{"compound": "sodium interstitial near the heterointerface of an amorphous HfO2 film on amorphous InGaZn4O7", "system": "1.0 Å into the amorphous InGaZn4O7 from interface 2, bonded to 6 O + 1 Zn at charge +1", "method": "HISS", "remark": "one site in one model; shallow levels aren't counted; includes a wider rearrangement of the stack; the defect moves or rebonds away from this site", "stable charge state across the a-InGaZn4O7 band gap [e]": 1}